{"compound": "gas-phase reaction Sn(nBu)Cl3 → SnHCl3 + C4H8", "system": "C4H8: 1-butene", "method": "r2SCAN-D4//PBE0-D3(BJ)", "remark": "not checked against measurements", "enthalpy of reaction at 298 K [kJ mol⁻¹]": 131.1}
{"compound": "gas-phase reaction In(OiPr) → InH + Me2CO", "method": "ωB97M-V//PBE0-D3(BJ)", "remark": "not checked against measurements", "enthalpy of reaction at 298 K [kJ mol⁻¹]": 144.1, "ΔrG (298 K, 1 bar) [kJ mol⁻¹]": 101, "ΔrG (500 K, 1 bar) [kJ mol⁻¹]": 71, "ΔrG (700 K, 1 bar) [kJ mol⁻¹]": 41}
{"compound": "gas-phase reaction TiCl3(O2CH) → TiHCl3 + CO2", "method": "ωB97M(2)//PBE0-D3(BJ)", "remark": "not checked against measurements", "enthalpy of reaction at 298 K [kJ mol⁻¹]": 131.7}
{"compound": "gas-phase reaction RhH(CO)4 → Rh(CO)4 + H", "method": "rev-vdW-DF2//PBE0-D3(BJ)", "remark": "not checked against measurements", "enthalpy of reaction at 298 K [kJ mol⁻¹]": 278.1}
{"compound": "gas-phase reaction Al(CH3CH(CH2)CH3)Br2 → Al(CH3CHCH2)Br2 + CH3", "method": "rev-vdW-DF2//PBE0-D3(BJ)", "remark": "not checked against measurements", "enthalpy of reaction at 298 K [kJ mol⁻¹]": 312.7}
{"compound": "gas-phase reaction SiH2Me2 + NH3 → SiH2Me(NH2) + CH4", "method": "CCSD(T)//PBE0-D3(BJ)", "enthalpy of reaction at 298 K [kJ mol⁻¹]": -52.6}
{"compound": "Ru(CO)₃ + NH₃ → RuH(NH₂)(CO)₃ (gas phase, oxidative addition)", "method": "CCSD(T)//ωB97X-D3(BJ)", "remark": "the same calculation in ωB97M-V missed its lab check on transition metals' reaction enthalpies", "ΔH_rxn at 298 K [kJ mol⁻¹]": -126.0}
{"compound": "ligand redistribution Co(CH₂CHCH₂)(CO)₃(g) + AlCl₃(g) → CoCl(CO)₃(g) + Al(CH₂CHCH₂)Cl₂(g)", "method": "CCSD(T)//ωB97X-D3(BJ)", "remark": "not checked against measurements; a large T1 diagnostic", "ΔH_rxn at 298 K [kJ mol⁻¹]": 142.0}